Computed values

| Formula | System | Method | Remark | Result |
|---|---|---|---|---|
| a-InGaZnO4 (low density, 5.53 g/cc) | In atom (bonded to 6 O; 2.79 Å from the defect) at an O vacancy holding one H (charge -1; as H on metal; the missing O was bonded to 2 In, 1 Ga and 1 Zn; nearest metals Zn at 1.9 Å, Ga at 2.0 Å, In at 2.6 Å, In at 2.8 Å and Ga at 3.2 Å) | LAK on r2SCAN geometries | such values missed their lab check, which had only other elements; a learned potential made the glass; metals trap two of the electrons, and in HSE06 such forms are almost never as stable as charge +1 | ¹¹⁵In C_Q 212 MHz |
| In-Ga-Zn oxide (amorphous, 4:1:1 metal atomic ratio) | In atom (bonded to 5 O and 1 H; to 5 O without the defect; 2.07 Å from the defect) at an O vacancy holding one H (charge -1; as H on metal; the missing O was bonded to 3 In and 1 Zn; nearest metals Zn at 1.6 Å, In at 2.1 Å, In at 2.2 Å, In at 3.6 Å and In at 3.7 Å) | LAK on r2SCAN geometries | such values missed their lab check, which had only other elements; a learned potential made the glass; it may ionize in a larger cell; metals trap two of the electrons, and in HSE06 such forms are almost never as stable as charge +1; includes a lasting rearrangement of the glass | ¹¹⁵In C_Q 228 MHz |
| amorphous In2O3 | In atom (bonded to 5 O; to 6 O without the defect; 3.03 Å from the defect) at interstitial H (charge -1; as H on metal; nearest metals In at 1.9 Å, In at 2.0 Å, In at 2.9 Å, In at 3.0 Å and In at 3.2 Å) | LAK on r2SCAN geometries | such values missed their lab check, which had only other elements; a learned potential made the glass; usually not the lowest form at this charge; the sign means little, as η is near 1 | ¹¹⁵In C_Q -101 MHz |
| In-Ga-Zn oxide (amorphous, 5:1:6 metal atomic ratio) | In atom (bonded to 7 O; 3.91 Å from the defect) at an O vacancy holding two H (charge +2; as one H on metal and a hydroxyl; the missing O was bonded to 1 In and 3 Zn; nearest metals Zn at 1.8 Å, In at 2.0 Å, Zn at 2.4 Å, Zn at 2.4 Å and In at 3.6 Å) | HSE06 on r2SCAN geometries | such values missed their lab check, which had only other elements; a learned potential made the glass; includes a lasting rearrangement of the glass | ¹¹⁵In C_Q 192 MHz |
| In-Ga-Zn oxide (amorphous, 3:1:2 metal atomic ratio) | In atom (neighbours O at 2.07, 2.08 and 2.12 Å; H at 1.76 Å; nearest metal Ga at 3.28 Å; 1.76 Å from the defect) at an O vacancy holding two H (charge +2; as one H on metal and a hydroxyl; the missing O was bonded to 2 In and 1 Ga; nearest metals In at 2.1 Å, In at 2.4 Å, Ga at 2.4 Å, Ga at 3.2 Å and Zn at 3.5 Å) | HSE06 on r2SCAN geometries | such values missed their lab check, which had only other elements; a learned potential made the glass | ¹¹⁵In C_Q -163 MHz; quadrupolar asymmetry parameter η_Q 0.89 |
| amorphous In-Ga-O with In:Ga = 1:1 | In atom (with a share of the trapped electrons; neighbours O at 2.18, 2.22, 2.34, 2.35 and 2.51 Å; nearest metal Ga at 3.11 Å; 2.2 Å from the defect) at an O vacancy holding one H (charge -1; as H on metal; the missing O was bonded to 1 In and 2 Ga; nearest metals Ga at 1.9 Å, Ga at 2.0 Å, In at 2.2 Å, In at 3.1 Å and Ga at 3.2 Å) | LAK on r2SCAN geometries | such values missed their lab check, which had only other elements; a learned potential made the glass; it may ionize in a larger cell; metals trap two of the electrons, and in HSE06 such forms are almost never as stable as charge +1 | ¹¹⁵In C_Q -198 MHz; quadrupolar asymmetry parameter η_Q 0.21 |
| In-Ga-Zn oxide (amorphous, 2:1:1 metal atomic ratio) | In atom (with a share of the trapped electrons; neighbours O at 2.14, 2.21, 2.25 and 2.40 Å; nearest metal Ga at 2.89 Å; 1.68 Å from the defect) at an O vacancy (charge 0; the missing O was bonded to 2 In and 1 Ga; nearest metals Ga at 1.6 Å, In at 1.7 Å, In at 2.2 Å, Zn at 3.8 Å and In at 3.9 Å) | LAK on r2SCAN geometries | such values missed their lab check, which had only other elements; a learned potential made the glass | ¹¹⁵In C_Q -299 MHz; quadrupolar asymmetry parameter η_Q 0.07 |
| In-Ga-Zn oxide (amorphous, 3:1:1 metal atomic ratio) | In atom (bonded to 5 O; 3.51 Å from the defect) at interstitial H (charge +1; as a hydroxyl; nearest metals In at 2.4 Å, In at 2.8 Å, Zn at 2.8 Å, In at 2.8 Å and In at 2.9 Å) | DFT (r2SCAN) | such values missed their lab check, which had only other elements; a learned potential made the glass | ¹¹⁵In C_Q 247 MHz; quadrupolar asymmetry parameter η_Q 0.59 |